Simulation summary

formula	space group	case	theory	remark	average electron effective mass [m0]	lab value
zinc-blende AlP	F-43m	-	PW91	-	0.33	-
SrHF	F-43m	-	TPSS	doubtful	2.65	-
ordered MoS1.5Se0.5	P3m1	-	GFN1-xTB (tight binding)	doubtful: it relaxed to a cell whose proportions differ from the given one's by over 8%	0.81	-
C1 O8 Si2 Sn1	C2	-	LDA	-	0.66	-
Cd2 Mg3 Se6 Zn1	P1	P1 ordering, 60% unlike pairs	GGA-PBEsol	-	0.13	-
WMoO6	Amm2	at 3 GPa	GGA-PBE	-	0.44	-
ordered Mg0.25Zn0.75O	I-42m	-	GGA-PBEsol	-	0.20	-
Hf1 O3 Pb1	Pm-3m	with the lattice vectors of PbTiO3	r²SCAN	-	0.26	-
ordered Ga0.5Al0.5Sb	P3m1	-	r²SCAN+D3(BJ)	-	0.07	-
Ge2 Mg1 N4 Pb1	Cm	P = 8 GPa	rev-vdW-DF2	-	0.55	-
Nb1 O5 Ta1	Pm	[001] axis strained by +2%, remaining dimensions unchanged	LDA	doubtful	0.71	-
ordered In0.5Ga0.5N	Cm	+1.6% [100] uniaxial strain	GLLB-SC	-	0.09	-
Bi1 F6 Na1	Fm-3m	with the lattice vectors of NaSbF6	GLLB-SC	doubtful: the pseudopotential, basis or grid may have caused an error	2.72	-
ordered SrHf0.5Ti0.5O3	I4/m	-	PW91	doubtful	0.81	-
Ca2Br3Cl	Pm	+2.4% uniaxial strain along [001]	revTPSS	-	0.76	-
Al3 Ga1 In2 N6	Cm	[010] axis strained by +1.6%, remaining dimensions unchanged	GGA-PBEsol	-	0.18	-
rhombohedral BaTiO3	R3m	-	r²SCAN	-	0.95	BaTiO3 (phase not stated): electron mass 10 m_e (smallest effective mass, slightly oxygen-deficient)
Au2BiScO4	P-3m1	-	r²SCAN	-	0.52	-
Al3 As2 P1	Cmc2_1	-	mBJ	doubtful	0.34	-
WMo3S8	P-6m2	+1% biaxial strain in the (0001) plane, other dimensions held	GFN1-xTB (tight binding)	doubtful: it relaxed to a cell whose proportions differ from the given one's by over 8%	0.84	-
Li8 O6 Pb1	R-3	-	GLLB-SC	-	0.82	-
Mg1 Se3 Zn2	Imm2	-	GGA-PBEsol	-	0.12	-
ordered Al0.5Sc0.25In0.25N	R3m	-	GGA-PBEsol	-	0.55	-
Cd3 Se1 Te2	I-4m2	-	GGA-PBE	-	0.04	-